| Formula | Space group | Method | Result | observed |
|---|---|---|---|---|
| Ag3TaF8 | C2/c | r²SCAN | volume 14 Å³ per atom | - |
| LuNiSn | Pnma | r²SCAN | interband ε2 (0.5 eV) 35; interband ε2 (0.75 eV) 18; interband ε2 (1 eV) 19; interband ε2 (1.25 eV) 21; interband ε2 (1.5 eV) 19; interband ε2 (2 eV) 16 | - |
| LuBiO3 | Pnma | r²SCAN | r2SCAN gap without the coupling 3.34 eV | - |
| Mg5Au4Ge | P4/mmm | r²SCAN | states at Fermi level with spin-orbit coupling 0.26 per eV per atom | - |
| K2ZrIrO6 | #225 | HSE06 | calculated least direct gap 0.93 eV | - |
| PrCoGa | Pnma | r²SCAN | mean Bader basin volume (Pr) 21.3 Å³; mean Bader basin volume (Co) 17.5 Å³; mean Bader basin volume (Ga) 20.7 Å³ | - |
| Y4PdSe2S | #10 | r²SCAN | mean Bader basin volume (Y) 15.9 Å³; mean Bader basin volume (Pd) 32.9 Å³; mean Bader basin volume (Se) 31.9 Å³; mean Bader basin volume (S) 28.1 Å³ | - |
| In7Sn3 | C2/m | r²SCAN | states at Fermi level with spin-orbit coupling 0.42 per eV per atom | - |
| Sr2Ru2Rh3B4 | #69 | r²SCAN | elastic constant (C11) 303 GPa; elastic constant (C12) 89.0 GPa; elastic constant (C13) 78.6 GPa; elastic constant (C22) 221 GPa; elastic constant (C23) 98.3 GPa; elastic constant (C33) 330 GPa | - |
| SiO2 (silica) | #63 | r²SCAN | energy above hull 21 meV/atom; cohesive energy 6.45 eV/atom; density 1.79 g/cm³ | SiO2 (amorphous, fused quartz glass): density 2.2 g/cm³ (293 K); SiO2 (phase not stated): cohesive energy 1864.9 kJ/mol (enthalpy of atomisation at 298 K) |
| NaMg2InF8 | #65 | r2SCAN shifted to the HSE06 gap | onset of direct absorption at 1 per μm 7.48 eV; calculated onset above band gap 0.18 eV; onset of direct absorption at 10 per μm 8.43 eV; direct absorption at 589 nm 0.00 per μm; efficiency of an ideal solar cell 0.5 μm thick by direct absorption 0.0 % | - |
| Pd3Ga2Al8 | #65 | r²SCAN | field gradient Vzz (Ga) 0.83 ×10²¹ V/m²; field gradient's asymmetry (Ga) 0.29; quadrupole coupling size (Ga) 3.45 MHz; highest NQR line (Ga) 1.75 MHz | - |
| Co2NiPt9 | P4/mmm | r²SCAN | magnetisation 0.52 T; spin polarisation at Fermi level -18 % | - |
| FrClO4 | P42/nmc | r²SCAN | distance to the next valence band 0.00 eV | - |
| Ta5Mo4Cr | #123 | r²SCAN | interband ε2 (0.5 eV) 73; interband ε2 (0.75 eV) 36; interband ε2 (1 eV) 32; interband ε2 (1.25 eV) 29; interband ε2 (1.5 eV) 18; interband ε2 (2 eV) 17 | - |
| RbAgPuS3 | Cmcm | r2SCAN+rVV10 | band centre from the valence band top (filled shells, Pu 5f) -1.42 eV; electrons per atom (filled shells, S 3p) 4.6; band centre from the valence band top (filled shells, S 3p) -2.39 eV | - |